First-principles data

| Compound | Space group | Case | Functional | Remark | Result |
|---|---|---|---|---|---|
| ordered Al0.5Sc0.25In0.25N | P2/m, No. 10 | - | MACE-MPA-0 (machine-learned potential) | - | shear modulus (Hill average) 127.5 GPa; Young's modulus (Hill average) 318.7 GPa; Poisson's ratio (Hill average) 0.249; longitudinal speed of sound in a polycrystal 8.405 km/s; transverse speed of sound in a polycrystal 4.858 km/s; elastic Debye temperature 736.5 K |
| SiO2 | P6222 | -3% biaxial strain in the (11-20) plane | non-SCC DFTB (tight binding) | - | energy relative to the unstrained cell 15.62 meV/atom; mean in-plane stress, positive in tension -6.338 GPa |
| iron | I4/mmm, No. 139 | uniaxial [100] strain of -0.8% | SevenNet-0 (machine-learned potential) | doubtful | energy relative to the unstrained cell 0.153 meV/atom; uniaxial stress, positive in tension -0.628 GPa |
| MgCo4O5 | P3m1 | - | PBE+U | - | formation energy -1.62 eV/atom |
| MgLaYO4 | I4mm | - | r2SCAN meta-GGA | - | mean electron effective mass 0.54 m_e |
| SrNbO3 | Pm-3m | on the lattice of SrTiO3 | SevenNet-0 (machine-learned potential) | without LO-TO splitting | highest zone-center phonon frequency 745 cm-1 |
| SnSi5Ge6 | P-4m2 | - | DFT (PBEsol) | - | volume 22.5 Å³/atom |
| rubidium telluride | Fm-3m, No. 225 | - | DFT-LDA | - | bulk modulus 15 GPa |
| Ag2CuSn | P3m1 | at 5 GPa | r2SCAN meta-GGA | - | lattice constant a 3.021 Å; lattice constant c 8.716 Å; density 9.593 g/cm³; mean distance to the nearest neighbour 2.704 Å |
| In4Al2N3As3 | Pmm2, No. 25 | (001) biaxial strain, ε = -2% | DFT (PBEsol) | - | volume 18.9 Å³/atom |
| Y3Sc2AlN6 | P3m1 | - | MACE-MPA-0 (machine-learned potential) | without LO-TO splitting | highest zone-center phonon frequency 615 cm-1 |
| ordered Ge0.5Si2.5N4 | Pm, No. 6 | (001) biaxial strain, ε = -1.6% | SCAN | - | calculated band gap 4.59 eV |